Simulation summary

[GGA-PBEsol] fluorite-type NiSi2 (110), film thickness 11.5 Å (remark: doubtful: it includes the strain energy of another functional's geometry): surface energy = 1.37 J/m²
[WC] Ti3NbCN3 (010) (space group Cm), film thickness 6.0 Å (remark: doubtful: it includes the strain energy of another functional's geometry): surface energy = 3.21 J/m²